With transition-state theory on ωB97M-V//r2SCAN+rVV10, we obtain for the reaction O-H* + SiMe3(NMe2) → O-SiMe3* + HNMe2 (SiMe3(NMe2) = (dimethylamino)trimethylsilane) on β-phase Si3N4(0001) covered by 6.0 OH and 6.0 NH per nm² (10 Pa gas pressure, 1.50 nm² cell) (remark: not checked against measurements; the slab has a lower form) a Arrhenius activation energy of desorption of the gaseous product (250 °C) of 0.41 eV and a log10 of the rate constant of desorption of the gaseous product in s⁻¹ (250 °C) of 12.4.

Calculations on an O atom (bonded to 3 In; 1.95 Å from the defect) at interstitial H (charge +1; as a hydroxyl; nearest metals In at 2.7 Å, In at 2.7 Å, In at 2.8 Å, In at 3.0 Å and In at 3.1 Å) in amorphous multicomponent oxide with In, Ga and Zn cations in a mole ratio of 4:1:1 with HSE06 on r2SCAN geometries (remark: such values missed their lab check; a learned potential made the glass; the structure isn't a minimum in HSE06; includes a lasting rearrangement of the glass) yield a quadrupole coupling C_Q of ¹⁷O of 4.46 MHz.

With HSE06-D3(BJ)//r2SCAN+rVV10, we obtain for the etch step (*O)HfF3 + HF(g) → *OH + HfF4(g) (HF breaking the last Hf-O back bond; once the site has reacted with 2 HF; Hf in place of the reacting Si atom; the site also has a dative bond to *OH) on α-cristobalite SiO2(101) with 4.9 single silanols per nm² (1.63 nm² cell) (remark: not checked against measurements; the reference surface relaxed to a lower form) an adsorption energy before reaction (negative if bound) of -0.70 eV, a reaction energy (from the separated reactants to the separated products) of 0.97 eV, a reaction energy (from the separated reactants to the separated products, at the best site found) of 0.86 eV, a reaction energy (from the separated reactants to the adsorbed products, before desorption) of -0.58 eV and a desorption energy of the gaseous product of 1.55 eV.

Calculations on a polar o-phase (Pca21) HfO2 (100) film with 6 layers of metal ions and vacuum on both sides (polar axis: c, supercell: 1x2, adsorbates: none) with HSE06 on r2SCAN+rVV10 geometries (remark: not checked against measurements) yield a surface energy (mean of both faces) of 1.53 J/m2, an energy relative to the bulk monoclinic (P21/c) phase of 473.5 meV per cation, an energy of the crystal that it was cut from relative to the bulk monoclinic (P21/c) phase of 72.4 meV per cation and a magnitude of the difference between its faces' vacuum levels of 0.00 eV.

With HISS, we obtain for interstitial H in a non-crystalline In-Ga-Zn mixed oxide (In:Ga:Zn = 1:3:2 by moles of metal) (168-atom cell, configuration 1, Fermi energy at the conduction band edge, ½H2 reference) (remark: a learned potential made the glass; not checked against measurements) a formation energy at the most stable site (charge +1) of -0.46 eV and a formation energy at the most stable site (charge -1, counting only the hydride at -1) of -0.07 eV.

With PBE0-D3(BJ)/SMD//B3LYP-D4 with no outer waters, we obtain for the aqueous conversion of [Mn(OH)(H2O)5]⁺ (octahedral, sextet) to [Mn(OH)(H2O)3]⁺ (tetrahedral, sextet) (balancing H2O in the liquid state) (remark: not checked against measurements) a standard Gibbs energy change at 25 °C of 13.4 kJ/mol.

With r2SCAN-D4/SMD//B3LYP-D4 with no outer waters, we obtain for the aqueous conversion of [VF4(H2O)2]⁻ (octahedral, triplet) to [VF4(H2O)]⁻ (trigonal bipyramidal, triplet) (balancing H2O in the liquid state) (remark: not checked against measurements) a standard Gibbs energy change at 25 °C of 8.9 kJ/mol.

Calculations on one H2O molecule in non-crystalline silicon oxycarbide containing 9 atom % C but no H (simulation cell Si42C10O64) (at one cell's limiting aperture, a ring window of 9 Si and 9 O atoms, centered 2.36 Å from the closest atom of the undeformed glass, nearest contact H–O 1.71 Å) with transition-state theory on r2SCAN+rVV10 (remark: not checked against measurements; the glass is a bond-switching model; may hold only below about 10^1 Pa; for the intact gas, which may also react with the glass; uncertain by an order of magnitude or more; a real film may be far more permeable) yield a log10 of the permeability in mol/(m s Pa) (that cell's, dilute gas, 25 °C) of -16.5.